Simulation summary

With harmonic transition-state theory on RPBE//rev-vdW-DF2, we obtain for the reaction Ru(cyclo[C(CH2CH3)CCHCHCH])* → Ru* + cyclo[C(CH2CH3)CCHCHCH]* on Ru(10-15) (remark: an adsorbate's ring lies on the surface, and has nearly left its metal; no saddle, and the path may rise further) a log10 of the forward rate constant in s⁻¹ (200 °C) of 7.5, a log10 of the forward rate constant in s⁻¹ (300 °C) of 8.5 and a log10 of the forward rate constant in s⁻¹ (400 °C) of 9.2.
Calculations on the dissociation of Rh(hfac)(CO)* into Rh(CO)* and hfac* on Rh(100) (hfac: hexafluoroacetylacetonate) with harmonic transition-state theory on rev-vdW-DF2 (remark: this method missed its lab check on barriers) yield a log10 of the forward rate constant in s⁻¹ (200 °C) of 0.0, a log10 of the forward rate constant in s⁻¹ (300 °C) of 2.2, a log10 of the forward rate constant in s⁻¹ (400 °C) of 3.8 and a log10 of the backward rate constant in s⁻¹ (300 °C, per site at unit coverages) of 4.9.
With harmonic transition-state theory on r²SCAN+rVV10//rev-vdW-DF2, we obtain for CHC(O)O(a) → CHCO(a) + O(a) on the Ir(100) facet (remark: the same calculation in rev-vdW-DF2 missed its lab check on barriers; no saddle was found on the path) a log10 of the forward rate constant in s⁻¹ (200 °C) of 8.0, a log10 of the forward rate constant in s⁻¹ (300 °C) of 9.2, a log10 of the forward rate constant in s⁻¹ (400 °C) of 10.1 and a log10 of the backward rate constant in s⁻¹ (300 °C, per site at unit coverages) of 9.3.
Calculations on the reaction CH3OH* + I* → CH3O* + HI* on Mo(111) with harmonic transition-state theory on RPBE//rev-vdW-DF2 yield a log10 of the forward rate constant in s⁻¹ (200 °C, per site at unit coverages) of -1.9, a log10 of the forward rate constant in s⁻¹ (300 °C, per site at unit coverages) of 0.8, a log10 of the forward rate constant in s⁻¹ (400 °C, per site at unit coverages) of 2.6 and a log10 of the backward rate constant in s⁻¹ (300 °C, per site at unit coverages) of 13.1.
With harmonic transition-state theory on r²SCAN+rVV10//rev-vdW-DF2, we obtain for the reaction Ta((CH3)3CN)(N(CH3)2)2(NH)* → Ta((CH3)3CN)(N(CH3)2)(NH)* + N(CH3)2* on N-terminated ε-TaN(10-11) (remark: the same calculation in rev-vdW-DF2 missed its lab check on barriers) a log10 of the forward rate constant in s⁻¹ (200 °C) of 6.5, a log10 of the forward rate constant in s⁻¹ (300 °C) of 7.4, a log10 of the forward rate constant in s⁻¹ (400 °C) of 8.1 and a log10 of the backward rate constant in s⁻¹ (300 °C, per site at unit coverages) of -5.6.
With harmonic transition-state theory on optB88-vdW//rev-vdW-DF2, we obtain for the Al(CH3)2–I bond-breaking step Al(CH3)2I* → Al(CH3)2* + I* on Al-terminated D023-ZrAl3(110) (remark: the same calculation in rev-vdW-DF2 missed its lab check on barriers) a log10 of the forward rate constant in s⁻¹ (200 °C) of 11.9, a log10 of the forward rate constant in s⁻¹ (300 °C) of 12.0, a log10 of the forward rate constant in s⁻¹ (400 °C) of 12.1, a log10 of the backward rate constant in s⁻¹ (300 °C, per site at unit coverages) of 9.4 and a log10 of the reaction probability per collision from the gas (300 °C) of 0.0.
Calculations on the reaction CHC(C)NCCHN* → CHC(C)N* + CCHN* on Co/Si-terminated CoSi2(110) with harmonic transition-state theory on optB88-vdW//rev-vdW-DF2 (remark: the same calculation in rev-vdW-DF2 missed its lab check on barriers) yield a log10 of the forward rate constant in s⁻¹ (200 °C) of 5.0, a log10 of the forward rate constant in s⁻¹ (300 °C) of 6.5, a log10 of the forward rate constant in s⁻¹ (400 °C) of 7.5 and a log10 of the backward rate constant in s⁻¹ (300 °C, per site at unit coverages) of -3.9.
Calculations on the reaction Si3H8* + Br* → SiH3SiH2SiH2* + HBr* on Si-terminated hexagonal MoSi2(10-11) with harmonic transition-state theory on optB88-vdW//rev-vdW-DF2 (remark: the same calculation in rev-vdW-DF2 missed its lab check on barriers; the surface itself rearranges) yield a log10 of the forward rate constant in s⁻¹ (200 °C, per site at unit coverages) of -6.4, a log10 of the forward rate constant in s⁻¹ (300 °C, per site at unit coverages) of -3.1 and a log10 of the forward rate constant in s⁻¹ (400 °C, per site at unit coverages) of -0.8.